First-principles data

## amorphous InGaZnO4 of low density (4.75 g/cm³), O atom (bonded to 2 In and 1 Zn at 1.94 to 2.09 Å), defect-free, quenched sample 5
LAK on r²SCAN geometries results
remark: such values missed their lab check; a learned potential made the glass
C_Q(¹⁷O): 3.93 MHz